MnPt2Cu (I4/mmm) | r²SCAN | states at the Fermi level per eV per atom of its element (Mn 3d): 0.26 | states at the Fermi level per eV per atom of its element (Pt 5d): 0.31 | states at the Fermi level per eV per atom of its element (Cu 3d): 0.15
ZnVO3 (P-1) | r2SCAN+U | field gradient Vzz (Zn): -7.24 ×10²¹ V/m² | field gradient's asymmetry (Zn): 0.36 | quadrupole coupling size (Zn): 21.3 MHz | highest NQR line (Zn): 6.25 MHz | field gradient Vzz (V): 4.51 ×10²¹ V/m² | field gradient's asymmetry (V): 0.36
Zr5Bi (Cmmm) | r²SCAN | states at the Fermi level per eV per atom of its element (Zr 4d): 1.03 | states at the Fermi level per eV per atom of its element (Bi 6s): 0.025 | states at the Fermi level per eV per atom of its element (Bi 6p): 0.14
RbHgIF2 (P21/m) | r2SCAN shifted to the HSE06 gap + spin-orbit coupling | refractive index at long wavelengths: 1.79 | electronic permittivity: 3.21 | refractive index at 589 nm: 1.84 | birefringence at long wavelengths: 0.262 | birefringence at 589 nm: 0.307 | Abbe number: 19